DFT results

PtP2O6F2 (01-13) surface (space group P-3), F-terminated, with half a layer of O, P, O, O, F, Pt and O beneath, from the bulk band edges / HSE06 / electron affinity (EA) 4.59 eV
Sb2Se3 (100) surface (space group Fdd2), Sb-terminated, with Se beneath, from the bulk band edges / HSE06 / electron affinity (EA) 3.99 eV [observed: Sb2Se3 (Pnma): electron affinity = 4.15 eV]
KZn(HPO4)(H2PO4)·H2O (110) surface (space group P-1), terminated by H (out of HO), with H (out of HO), O (out of HO), K, O (out of HO) and H2PO beneath, from the bulk band edges / HSE06 / electron affinity (EA) 0.18 eV
Tl4Nb2S11 (001) surface (space group P-1), S-terminated, with Tl beneath, from the bulk band edges / r2SCAN+rVV10 / electron affinity (EA) 3.83 eV
Tm2O3 (space group Ia-3), (111) surface, ending in 3 O over 3 O and 3 O, from the bulk band edges / HSE06 (remark: 4f levels left out) / electron affinity (EA) 1.45 eV
K3CeP2S8 (12-1) surface (space group P21/c), K4S2-terminated, with K2Ce2S10 beneath, from the bulk band edges / r2SCAN+rVV10 / electron affinity (EA) 3.09 eV
PdSeO4 (11-1) surface (space group C2/c), SeO2-terminated, with O beneath, from the bulk band edges / r2SCAN / electron affinity (EA) 5.48 eV
La4Cu3MoO12 (space group P21/m), (001) surface, ending in O over La2MoO5, from the bulk band edges / HSE06 / electron affinity (EA) 3.39 eV
LiHSO4 (space group P21/c), (010) surface, ending in Li (out of LiO) over O (out of LiO) and O, from the bulk band edges / HSE06 / electron affinity (EA) 0.57 eV
HgCd7Te8 (space group F-43m), (100) surface, ending in half a plane of Cd over 4 Te, from the bulk band edges / r2SCAN+rVV10 / electron affinity (EA) 4.38 eV
Cd4TeSe3 (010) surface (space group Pmm2), CdTe-terminated, with CdSe beneath, from the bulk band edges / r2SCAN+rVV10 / electron affinity (EA) 4.80 eV
alpha-Na3PS4 (100) surface, S-terminated, with S and Na3P beneath, from the bulk band edges / HSE06 / electron affinity (EA) 3.03 eV
Ta4Rh5Sb5 (110) surface (space group I-4), terminated by half a layer of Sb, with Rh beneath, from the bulk band edges / r2SCAN / electron affinity (EA) 3.70 eV
C7H6NNaO3S2 (012) surface (space group P212121), terminated by O (out of NaHOS), with H, H, H, NaHS (out of NaHOS) and HO beneath, from the bulk band edges / r2SCAN+rVV10 / electron affinity (EA) 3.40 eV
GaRhF6 (01-12) surface (space group R-3), F-terminated, with 2 F beneath, from the bulk band edges / HSE06 / electron affinity (EA) 6.35 eV
NaNd2IrO6 (space group P21/c), (010) surface, ending in O over O, from the bulk band edges / r2SCAN (remark: 4f levels left out) / electron affinity (EA) 4.33 eV
Li5TaO5 (001) surface (space group C2/m), terminated by half a layer of Li, with Li and O beneath, from the bulk band edges / HSE06 / electron affinity (EA) -0.19 eV
ilmenite-type MgSnO3 (10-14) surface, terminated by half a layer of O, with 2 O and MgSn beneath, from the bulk band edges / HSE06 / electron affinity (EA) 4.17 eV
BaCrO4 (001) surface (space group Pnma), O-terminated, with O and Ba beneath, from the bulk band edges / HSE06 / electron affinity (EA) 3.99 eV
V2O5 (011) surface (space group Pnma), O-terminated, with V beneath, from the bulk band edges / r2SCAN+rVV10 / electron affinity (EA) 6.43 eV [observed: V2O5 (Pmmn): electron affinity = 6.46 eV]
orthorhombic-I ZrO2 (001) surface (space group Pbca), O-terminated, with O and Zr beneath, from the bulk band edges / HSE06 / electron affinity (EA) 3.50 eV [observed: ZrO2 (phase not stated): electron affinity = 2.5 eV]
Mg2NiO4 (110) surface (space group Imma), terminated by half a layer of Mg, with MgNiO4 beneath, from the bulk band edges / r2SCAN+U / electron affinity (EA) 4.81 eV
Bi2Ti4O11 (110) surface (space group C2/m), Bi-terminated, with O beneath, from the bulk band edges / r2SCAN / electron affinity (EA) 3.76 eV
Bi2TiO5 (space group Cmc21), (100) surface, ending in O over Bi, O and TiO, from the bulk band edges / HSE06 / electron affinity (EA) 4.14 eV